## O vacancy near the Al2O3/In-terminated InAs(001) interface, 1.8 Å into the amorphous Al2O3 from interface 2, the lower cation-terminated (001) face of InAs against Al2O3, at a site bonded to 3 Al
HISS results
remark: one site in one model; one charge is only metastable; the defect moves or rebonds away from this site; not converged with the cell's size; a lower structure may be missing; the same calculation in HSE06 missed its lab check
transition level above valence band of InAs (+2/0): 2.91 eV